With DD-r2SCAN, we obtain for a defect pair of an oxygen-site vacancy and a hafnium-for-aluminum substitution in rhombohedral LAO (lowest-energy configuration for each charge state) (remark: not checked against measurements) a (+/0) defect level above the top of the valence band of 5.51 eV. With DD-r2SCAN, we obtain for a defect pair of an aluminum-site vacancy and a gallium-for-aluminum substitution in w-aluminum nitride (N↑ − N↓ equivalent to 1 μB at q = -2 and 0 μB at q = -3, higher-lying local minimum at q = -2) a (2−/3−) defect level above the top of the valence band of 3.41 eV and a (2−/3−) defect level below the bottom of the conduction band of 3.23 eV. Calculations on a defect pair of an oxygen-site vacancy and a zirconium-for-silicon substitution in α-quartz silicon dioxide (N↑ − N↓ equivalent to 0 μB at q = +2 and 1 μB at q = +1, higher-lying local minimum at q = +1) with DFT-HSE06 (remark: it has rearranged away from the named sites; one charge is never the lowest (negative U); an unsure charge correction) yield a (2+/+) defect level above the top of the valence band of 4.57 eV and a (2+/+) defect level below the bottom of the conduction band of 3.25 eV. With DFT-HSE06, we obtain for a calcium-for-boron substitution in cubic boron arsenide (remark: not checked against measurements) a (0/−) defect level above the top of the valence band of 0.70 eV and a (0/−) defect level below the bottom of the conduction band of 1.12 eV. With DFT-r2SCAN, we obtain for interstitial carbon in monoclinic zirconium dioxide [P21/c] (N↑ − N↓ equivalent to 1 μB at q = +3 and 0 μB at q = +2, higher-lying local minimum at q = +2) (remark: one charge is never the lowest (negative U); this method missed its lab check) a (3+/2+) defect level above the top of the valence band of 1.81 eV and a (3+/2+) defect level below the bottom of the conduction band of 2.34 eV. Calculations on interstitial lithium in Al7BN8 [Cm] (ordered alloy) with G₀W₀@r2SCAN + r2SCAN relaxation energies (remark: a lower state may be missing; the carriers may be the host's own; the host's gap may be too narrow; not converged with the cell's size; not checked against measurements) yield a (+/0) defect level above the top of the valence band of 4.34 eV. With DFT-HSE06, we obtain for N on O's site next to a vacancy of O in monoclinic HfO2 [P21/c] (on the O site with 4 Hf neighbours at a mean 2.20 Å and the O site with 3 Hf neighbours at a mean 2.08 Å, net spin 1 μB at charge 0 and 0 μB at charge -1, in a metastable form at charge -1) a (0/−) defect level above the top of the valence band of 4.52 eV and a (0/−) defect level below the bottom of the conduction band of 1.20 eV. With DFT-HSE06, we obtain for Cl on C's site next to Ti on Si's site in 4H-SiC [P63mc] (in its lowest form at each charge) (remark: not checked against measurements) a (3+/2+) defect level above the top of the valence band of 1.64 eV, a pressure dependence of the (+3/+2) level above EV, d(ET − EV)/dP of 6 meV/GPa and a shift per unit pressure of the (+3/+2) trap depth measured from the conduction band edge, EC − ET of -4 meV/GPa. Calculations on a defect pair of an oxygen-site vacancy and a nitrogen-for-oxygen substitution in monoclinic gallium(III) oxide (4-fold Ga-coordinated O site (mean distance 2.01 Å) and 3-fold Ga-coordinated O site (mean distance 1.87 Å), total magnetic moment 0 μB for q = +3 and 1 μB for q = +2) with HISS (remark: the pair isn't bound at some charges; this method missed its lab check) yield a (3+/2+) defect level above the top of the valence band of 1.50 eV and a (3+/2+) defect level below the bottom of the conduction band of 3.89 eV. Calculations on a defect pair of a substitutional gold dopant and a substitutional aluminum dopant in diamond cubic silicon (lowest-energy configuration for each charge state) with DFT-HSE06 (remark: the spin is unsure) yield a (0/−) defect level above the top of the valence band of 0.59 eV, a pressure dependence of the (0/-1) level above EV, d(ET − EV)/dP of -5 meV/GPa and a shift per unit pressure of the (0/-1) trap depth measured from the conduction band edge, EC − ET of -12 meV/GPa. Calculations on free-standing h-BN monolayer with an Cs adatom with DFT-HSE06 (remark: the electrons may not be bound; such values missed their lab check) yield a (+/0) defect level above the top of the valence band of 3.50 eV and a charge-state transition energy E(+1/0) on the absolute vacuum scale of -3.07 eV. With DFT-HSE06, we obtain for Nb on Ga's site in luzonite Ga3AlAs4 [P-43m] (an ordered alloy) (remark: less sure for a partly filled d or f shell) a (+/0) defect level above the top of the valence band of 0.41 eV and a (+/0) defect level below the bottom of the conduction band of 1.26 eV.